First-principles data

Formula; Space group; Theory; Calculated band gap [eV]
AgSbP₂Se₆; P2₁, monoclinic; r2SCAN+rVV10; 1.4
YAgTe2; P3m1; r2SCAN+rVV10; 1.3
HgBO₂; C2, monoclinic; r2SCAN+rVV10; 3.2
La₃Ni₂Ge₂P; R3̄m, rhombohedral; r²SCAN; 0.0